La2Rh2SiGeN2 (space group Imma, No. 74), at a pressure of 2.5 GPa by PBEsol+DMFT -> largest local d moment surviving at long times in the paramagnet 0.007 μB, maximum instantaneous local moment of a d shell 1.166 μB, quasiparticle mass enhancement 1.027
K2AlGaSe4 (space group P1, No. 1) by r2SCAN-L (remark: doubtful: it includes the strain energy of another functional's geometry) -> E − E(C2 order, 100% unlike pairs) -0.839 meV/atom